compound	symmetry	case	functional	remark	result
clean Si(001)-2×1, with one Sb atom just under the site	-	reaction SiH4(g) → SiH3* + H* (dissociative adsorption) at the two atoms of one dimer (bare Si and bare Si), 2.36 nm² cell	HSE06-D3(BJ)//r2SCAN+rVV10	not checked against measurements; its electronic state is in doubt	adsorption energy before reaction (negative if bound) -0.43 eV; product energy referenced to the separated reactants -2.02 eV
Ni(EtCp) adsorbed on Al/Ni-terminated NiAl(110)	-	-	rev-vdW-DF2	-	total net Bader charge summed over the adsorbate atoms -0.64 e; ΔΦ (after minus before adsorption) at one adsorbate per 0.94 nm² -0.64 eV; harmonic ν_max of the adsorbate 3147 cm-1
LaPt	Cmcm	(011) top surface, current in that plane and perpendicular to [100], single crystal with fully diffuse surfaces	r2SCAN + a Boltzmann size-effect model	not checked against measurements; its bulk resistivity comes from a calculation that missed its lab check	295 K resistivity of a 5 nm-thick film 40.6 uOhm cm; 295 K resistivity of a 10 nm-thick film 31.9 uOhm cm; 295 K resistivity of a 20 nm-thick film 27.5 uOhm cm
gaseous WHF2	-	name: difluorohydridotungsten	ωB97M-V//ωB97X-D3(BJ)	a ground state's spin is unsure	W 5d character of the orbital vacated on vertical ionization 80 %; F 2p character of the orbital vacated on vertical ionization 16 %; r_rms of the orbital vacated on vertical ionisation 1.3 Å
NH adsorbed at the fluorinated (0001) face of α-Al2O3, 15.3 bridging F per square nanometre	-	coverage 0.73 × 10¹⁴ cm⁻², molecular state	r2SCAN+rVV10	at best metastable, as a reacted form is lower in r2SCAN+rVV10	deformation energy of the substrate 0.00 eV; distortion energy of the adsorbate, E_dist,ads 0.00 eV; interaction energy of adsorbate and substrate frozen in their adsorbed geometries -0.11 eV; non-local dispersion part of the adsorption energy -0.07 eV; adsorption ΔZPE 0.03 eV; highest-frequency harmonic mode of the adsorbate 3264 cm-1
gaseous InH(NH2)	-	name: amidohydridoindium	ωB97X-D3(BJ)	-	In–H interatomic distance (central atom to ligand) 1.751 Å; In–N interatomic distance 2.025 Å; H–In–N angle 117 deg
clean Si(001)-2×1, strained by −3.0% in its plane	-	reaction As (adatom) + Si (top layer) → As (top layer) + Si (adatom) (an adatom's exchange into the top layer), 2.22 nm² cell	r2SCAN+rVV10	a bare dimer is flat rather than buckled in some state	ZPVE correction to the activation barrier -0.02 eV; ZPE correction to the reaction energy -0.01 eV
CoAl	Pm-3m	fluorine trapped by the aluminum vacancy, F coordinated by 4 Al and 1 Co, one Co displaced from its lattice site onto the Al sublattice	DFT-r2SCAN	run without spin, though r2SCAN would give the crystal moments	F vibrational energy ħω (lowest of three modes, frozen host lattice) 14 meV; intermediate ħω of the three localized F modes in a rigid host lattice 20 meV; highest F vibrational frequency ħω in the rigid-lattice approximation 38 meV
SiClCH2CHCH2 dissociation into CH2CHCH2 and SiCl on the Si-terminated (011) surface of MnP-type RhSi (lattice axes b < a < c)	-	-	harmonic transition-state theory on rev-vdW-DF2	this method missed its lab check on barriers	log10 kf(200 °C) in s⁻¹ 6.1; log10 kf(300 °C) in s⁻¹ 7.5; log10 kf(400 °C) in s⁻¹ 8.5; log10 of the reverse reaction rate per site in s⁻¹ at unit coverages and 300 °C 8.5
unsupported 8-cation-layer HfO2 (110) slab cleaved from the monoclinic P21/c phase	-	2 N substituted for 3 O, 1× per 38 Å² surface cell on each side	one-shot HSE06 on r2SCAN+rVV10 orbitals and geometries	this method missed its lab check; the k-mesh can miss a band edge	bulk-referenced ionization potential (average of the two surfaces) 7.00 eV
α-cristobalite SiO2(101) surface with 4.9 Si-H groups per nm²	-	reaction Si-H* + aniline → Si-NHPh* + H2, 1.63 nm² periodic slab, gas held at 10 Pa	transition-state theory on optB88-vdW//r2SCAN+rVV10	r2SCAN+rVV10 missed its lab check on sticking probabilities	Arrhenius activation energy at 250 °C, relative to the adsorbed state 1.82 eV; log10 k_fwd (k_fwd in s⁻¹, adsorbed reactant) at 250 °C -5.6; log10 kr (reverse reaction, kr in s⁻¹) at 250 °C -12.6; log10 of the reaction probability at 250 °C -17.6
amorphous In-Ga-Zn oxide (In:Ga:Zn = 2:3:1)	-	102 O atoms, defect-free, quenched sample 1	HSE06 on r2SCAN geometries	such values missed their lab check; a learned potential made the glass	mean absolute ¹⁷O quadrupolar coupling constant C_Q over all sites 4.42 MHz; mean absolute ¹⁷O quadrupolar coupling constant C_Q over the 66 sites coordinated by 3 metal atoms 5.16 MHz; mean absolute ¹⁷O quadrupolar coupling constant C_Q over the 35 sites coordinated by 4 metal atoms 3.01 MHz
O⁻ + IrBr2⁺ ion-pair channel of gas-phase IrOBr2 under electron impact	-	-	B2GP-PLYP-D3(BJ)//ωB97X-D3(BJ)	not checked against measurements; a ground state's spin is unsure	minimum energy thermochemically required for the reaction at 0 K 12.81 eV
N at the Σ9 (221)[1-10] symmetric tilt grain boundary in fcc Cu	-	interstitial, 1.3 solute atoms per nm²	r2SCAN + Landauer transport	this method missed its lab check on pure metals' clean boundaries; may not be converged	change in specific resistance relative to the clean grain boundary 0.154 fΩ m²; resistance-area product 0.402 fΩ m²; mean electron reflection probability 31.4 %; Landauer conductance per unit cross-sectional area 0.7810 ×10¹⁵ S/m²
perovskite phase of LaScO3	-	P21/c phase, (111) film, biaxial strain of -2%, a ≤ b ≤ c in pseudocubic notation	DFT-PBEsol	the same calculation in r2SCAN+rVV10 missed its lab check; r2SCAN+rVV10 missed a lab check of how strain shifts anatase's soft mode	frequency of the a-polarised soft phonon 145 cm-1; soft-mode frequency along the b axis 168 cm-1; wavenumber of the soft transverse optical phonon polarised along c 168 cm-1; proportion of the ionic dielectric response along a arising from the soft phonon 0.55; soft-mode fraction of the ionic dielectric constant along b 0.25; fraction of the c-axis ionic permittivity due to the soft mode 0.25
clean a-InGaZnO4 slab	-	Cl atom (in Cl3Si; bonded to Si, and to Zn of the surface) of reacted SiCl4 (split into Cl3Si (on O and Zn) and Cl (on Ga)), adsorbed at an areal density of 0.86/nm²	PBEsol ΔSCF on r2SCAN+rVV10 geometries	its lab check passed, but had no case like this; one small patch, and a learned potential made the glass; other products may be lower	Cl 2p3/2 BE (vs. E_vac of the adsorbate-free surface, one-point calibration to experiment) 206.20 eV
one adsorbed molybdenum atom on the (110) surface of Mo	-	unreacted with the surface	DFT-PBEsol	the same calculation in r2SCAN+rVV10 missed its lab check	Eb = E_slab + E_atom − E_slab+atom 5.93 eV
wz-ZnO alloyed with Se at an anion fraction of 8.33%	-	Zn48O44Se4 cell at its equilibrium lattice parameters	DFT-r2SCAN	the same calculation in r2SCAN+rVV10 missed its lab check	ion-clamped dielectric constant perpendicular to c 4.62; ε∞,∥ 4.83
RuAl	Pm-3m	step along [011] on the Al-terminated (100) surface, unreconstructed, one layer high, from the vicinal (3 -1 1) surface with terraces 6.3 Å wide, second lowest-energy edge termination in PBEsol at midway chemical potentials, whose least coordinated atom is Al with 4 neighbours, with 1 more Al atom per period than the crystal and its terraces would have	RPBE on rescaled PBEsol geometries	such dipoles came out smaller than the few measured ones	step dipole moment per repeat unit (positive when it reduces the work function) -0.605 D
Ni in place of one Co atom 0.1 Å below the Co/Si-terminated CoSi(100) surface	-	-	r2SCAN+rVV10 on rescaled rev-vdW-DF2 geometries	the same calculation in rev-vdW-DF2 missed its lab check on pure metals; the slab may have a lower magnetic state	E_seg (vs. equivalent site 4.3 Å deep, negative when this site is preferred) -0.40 eV
an isolated pair of neutral Cu and Hg atoms	-	lowest electronic state found, spin-unrestricted	scalar-relativistic r2SCAN	-	⟨S²⟩ at 1.4 Å 0.76; ⟨S²⟩ at 1.5 Å 0.76; ⟨S²⟩ at 1.6 Å 0.76; ⟨S²⟩ at 1.8 Å 0.76; ⟨S²⟩ at 2 Å 0.76; ⟨S²⟩ at 2.2 Å 0.76
antiparallel bilayer PtS2 sliding from AbC AcB to AbC BaC stacking	-	εxx = εyy = -4%, atomic planes listed from the bottom, A/B/C for anions and a/b/c for cations	r2SCAN+rVV10	not checked against measurements	τ_max for interlayer sliding 425 MPa; C11 (2D, monolayer) 104.6 N/m; C12 (2D, monolayer) 36.3 N/m
amorphous In-Ga-Zn-O (In:Ga:Zn = 3:1:1)	-	Ga atom (bonded to 4 O; to 5 O without the defect; 3.67 Å from the defect) at interstitial H (charge +1; as a hydroxyl; nearest metals In at 2.5 Å, In at 2.8 Å, In at 2.9 Å, In at 3.1 Å and In at 3.1 Å)	HSE06 on r2SCAN geometries	such values missed their lab check; a learned potential made the glass	NQCC C_Q for Ga-71 16.0 MHz
amorphous In-Ga-Zn oxide (In:Ga:Zn = 2:1:3)	-	O atom (neighbours Ga at 1.79 Å (which has 4 O), In at 2.13 Å (5 O), In at 2.17 Å (4 O); 2.68 Å from the defect) at an O vacancy (charge 0; the missing O was bonded to 1 In, 2 Ga and 1 Zn; nearest metals Ga at 1.5 Å, In at 1.9 Å, Zn at 2.0 Å, Ga at 2.4 Å and In at 3.2 Å)	HSE06 on r2SCAN geometries	such values missed their lab check; a learned potential made the glass	¹⁷O quadrupole coupling constant (C_Q) 5.27 MHz; quadrupolar asymmetry parameter ηQ 0.64